Compound; Space group; System; experiment; Method; Remark; Result
CuNa2PS4; I-42m; -; -; HSE06 hybrid DFT; -; volume 22.1 Å³ per atom
SrSbBiO6; P312; +1.5% uniaxial strain along [11-20]; -; r2SCAN meta-GGA; -; volume 15.3 Å³ per atom
CuCaAs; P6_3/mmc; -; -; AM05; -; ΔH_f -0.80 eV/atom
PtNb3Hf2; R-3m; -; -; r2SCAN+SOC; -; volume 19.0 Å³ per atom
CuMgRbSe2; Cmme; -; -; DFT (PBEsol); -; θ_D^el 172.1 K
ordered BeTe0.75S0.25; Pm; -; -; r2SCAN+D3(BJ); -; "harmonic mean of the directional hole effective masses 0.347 m₀; highest Gamma-point phonon wavenumber of the calculated cell 572.9 cm-1; energy of mixing ΔE_mix (reference states: BeTe and BeS, both in space group R-3m) 47.97 meV per atom"
Ga2At3; I4_1/amd; biaxial ε_∥ = -1.5%, (110) plane; -; PET-MAD-S 1.6 (machine-learned potential); -; volume 37.2 Å³ per atom
Sc6Os3RuAu2; I4mm; -; -; r2SCAN+SOC; -; "mean density of states in a window of roughly ±0.4 eV centred on E_F 0.412 states/eV per atom; energy of mixing ΔE_mix (reference states: Sc3Ru2Au and Sc3Os2Au, both in space group P4/mmm) -1.663 meV per atom"
SnBeP2; I-42d; -; -; HSE06 hybrid DFT; -; computed lowest direct band-gap energy E_dir 1.778 eV
LiCsGeF6; P312; biaxial ε_∥ = -3%, (0001) plane; -; DFT (PBEsol); -; lowest optical-branch frequency at the BZ center (negative for an imaginary mode) 51.38 cm-1
CuPd5; P-62m; -; -; r2SCAN meta-GGA; -; volume 14.5 Å³ per atom
FeFrF6; R-3m; -; -; HSE06 hybrid DFT; without LO-TO splitting; ω_max(Γ) 686 cm-1
CsTl2I3; P-3m1; on the lattice of CsK2I3; -; PET-OMAD-S (machine-learned potential); -; lowest optical-branch frequency at the BZ center (negative for an imaginary mode) 25.26 cm-1
FeGaLa2O6; R-3; -; -; HISS; not the ground state; largest local spin magnetic moment μ_spin 4.210 Bohr magnetons
Ca2P2O7; C2/m; -; Ca2P2O7 (α, P21/c): static permittivity 7.8 (ceramic, microwave frequency); DFT (PBEsol); -; static dielectric constant κ 7.6
zinc blende BP; F-43m; uniaxially strained by -2.4% along [001], zero transverse strain; unstrained BP (F-43m): band gap 2.0 eV (298 K); DFT-LDA; -; computed band-gap energy 0.78 eV
GeF4; I-43m; at 6 GPa; -; HSE06+D3; without LO-TO splitting; ω_max(Γ) 771 cm-1
L12 CoNi3; -; -; Co0.25Ni0.75 (alloy, fcc, Fm-3m): saturation moment per atom 0.876 μB (298 K); HSE06 hybrid DFT; -; net magnetization 1.06 Bohr magnetons per atom
ZnIr3Y2; R-3m; -; -; HSE06 hybrid DFT; -; mean density of states in a window of roughly ±0.2 eV centred on E_F 0.486 states/eV per atom
ordered Ga0.2Al0.8N; Immm; uniaxial strain ε = -3% along [010]; -; PET-OMat-S (machine-learned potential); -; volume 8.6 Å³ per atom
HfZrS3Te; Cm; +1.5% biaxial strain in the (100) plane, other dimensions held; -; rVV10; doubtful: the gap is so narrow that the bands may be crossed or inverted; computed band-gap energy 0.12 eV
TlKS; P3m1; -; -; PBEsol+D3; -; effective mass of electrons 0.28 m₀
Al6Co4RhAg; I4/mmm; -; -; r2SCAN+rVV10; -; volume 12.3 Å³ per atom
Nb2W; I4/mmm; -; -; r2SCAN+SOC; -; volume 17.2 Å³ per atom
V2Li2MgBaO8; P-3; -; -; SCAN+rVV10; -; volume 11.9 Å³ per atom
Sr2Zn2GeSn; P-6m2; -; -; optB88-vdW; without LO-TO splitting; ω_max(Γ) 209 cm-1
InAlZnO4; Imma; -; -; DD-r2SCANH; -; computed band-gap energy 5.15 eV
GePb2Si2C4Sn; P1; -; -; PET-OMAD-S (machine-learned potential); -; ΔH_f 0.70 eV/atom
InNaGeO4; I-4; -; -; DFT (PBEsol); -; static dielectric constant κ 6.5
GaAgBa2; R3m; -; -; r2SCAN+rVV10; -; mean density of states in a window of roughly ±0.2 eV centred on E_F 0.716 states/eV per atom
Mg2CdSc6Zn3; Cmmm; -; -; r2SCAN meta-GGA; without LO-TO splitting; ω_max(Γ) 266 cm-1
Ir3Sc4; R-3m; -; -; r2SCAN meta-GGA; -; "unit-cell parameter a 4.518 Å; lattice parameter c 22.08 Å; density 9.655 g/cm³; average nearest-neighbour interatomic distance 2.747 Å"